SevenNet-l3i5 (machine-learned potential) predicts that Ba6PN2 [C2/m] has a formation enthalpy of -0.62 eV/atom.

LDA gives ordered W₀.₇₅Mo₀.₂₅STe [Cm, monoclinic] (remark: doubtful: it includes the strain energy of another functional's geometry) a formation enthalpy of -0.58 eV/atom.

PBEsol predicts that CaH₂F₄ [Fddd, orthorhombic] has a formation enthalpy of -2.67 eV/atom.

MS-PBEl predicts that ordered CdSn₀.₅Ge₀.₅P₀.₅Sb₁.₅ [P1, triclinic] has a formation enthalpy of 0.00 eV/atom.